## Si-substituted Pbca Hf0.5Zr0.5O2 (antipolar orthorhombic), Si/(all cations) = 6.25%, ε_xx = ε_yy = +3% referred to the polar phase's (001) plane, this phase's own lowest-energy orientation, one SQS realization, Hf15Zr15Si2O64
r2SCAN results
remark: not checked against measurements
relative phase energy with the monoclinic film taken as zero: 140.8 meV per formula unit